Calculated properties

rVV10 run on trigonal Sn3STe5 (P3m1, #156) finished: energy of formation = -0.1 eV per atom
DFT (PBEsol) run on YMoGe (P4/nmm) finished: energy of formation = -0.6 eV per atom
r2SCAN meta-GGA run on orthorhombic Cs2KRbAu4Se4 (Imm2, #44) finished: energy of formation = -0.9 eV per atom
MACE-MPA-0 (machine-learned potential) run on tetragonal Ta8Si3C (P422, #89) finished: energy of formation = -0.4 eV per atom
PET-OMat-S (machine-learned potential) run on cubic Hf3Au (Pm-3n, #223) finished: energy of formation = -0.3 eV per atom
r2SCAN+SOC run on orthorhombic NbGa (Cmcm, #63) finished: energy of formation = -0.4 eV per atom
rSCAN run on monoclinic ZnGa2Te2Se2 (C2, #5) (remark: doubtful: it includes the strain energy of another functional's geometry) finished: energy of formation = -0.6 eV per atom
r2SCAN meta-GGA run on trigonal ZrFe5O3 (P31m, #157) finished: energy of formation = -1.0 eV per atom
rVV10 run on monoclinic As2Sb2SeSTe4 (P2/m, #10) finished: energy of formation = -0.1 eV per atom
HSE06 hybrid DFT run on rhombohedral CaB2ZrO6 (R-3c, #167) finished: energy of formation = -3.0 eV per atom
HSE06 hybrid DFT run on trigonal TaNbCSn (P-3m1, #164) (remark: doubtful: it includes the strain energy of another functional's geometry) finished: energy of formation = -0.5 eV per atom
r2SCAN+D3(BJ) run on trigonal Hf3SSe5 (P31m, #157) finished: energy of formation = -1.6 eV per atom
PET-MAD-S 1.6 (machine-learned potential) run on tetragonal MgScZr (I4mm, #107) finished: energy of formation = 0.0 eV per atom
DFT-LDA run on rhombohedral SrNiAuZn (R3m, #160) finished: energy of formation = -0.4 eV per atom
DFT (PBEsol) run on monoclinic Cu2ZnIn2Se3S2 (Cm, #8) finished: energy of formation = -0.5 eV per atom
DFT (PBEsol) run on orthorhombic Cs2Pt3Te4 (Fmmm, #69) finished: energy of formation = -0.6 eV per atom